DFT results

ThFe2B6 [Immm], no spin | r²SCAN | B_0: 257 GPa
Ti3Ag7Ga2 [No. 123] | r²SCAN+rVV10 (remark: the magnetic order is undecided) | net magnetization: 0.00 μB per atom